First-principles data

ordered Ba0.2Sr0.8O [No. 71]
functional: MACE-MPA-0+D3(BJ) (machine-learned potential)
heat of formation: -2.92 eV atom⁻¹

CuSnO2 [No. 99]
functional: SevenNet-0 (machine-learned potential)
remark: doubtful: it includes the strain energy of another functional's geometry
heat of formation: -0.90 eV atom⁻¹

ordered Hf0.5Zr0.5S1.5Te0.5 [No. 156]
functional: LDA
heat of formation: -1.50 eV atom⁻¹

PdPt2Ni3Ge2Si [Pm]
functional: RPBE
heat of formation: -0.43 eV atom⁻¹

SnPbSi3Ge5 [No. 8]
functional: PBE
heat of formation: 0.12 eV atom⁻¹

SnPb3O4 [No. 107], 2D sheet, 1L nanosheet
functional: r2SCAN+rVV10
heat of formation: -1.23 eV atom⁻¹

ordered In0.25Ga0.75Se [No. 8], 2D sheet, 1L nanosheet
functional: optB88-vdW
remark: doubtful: it includes the strain energy of another functional's geometry
heat of formation: -0.48 eV atom⁻¹

NiClI [No. 160]
functional: revPBE
remark: doubtful: it includes the strain energy of another functional's geometry
heat of formation: -0.26 eV atom⁻¹

Na7LiB4O10 [P1]
functional: MACE-MPA-0 (machine-learned potential)
heat of formation: -2.22 eV atom⁻¹

ordered Sn0.5Ge0.5O2 [No. 113]
functional: PBE
heat of formation: -1.59 eV atom⁻¹

layered LiMoO2 [R-3m]
functional: PBEsol
heat of formation: -1.95 eV atom⁻¹

ZrSn2GeO8 [No. 82]
functional: PBEsol
heat of formation: -2.14 eV atom⁻¹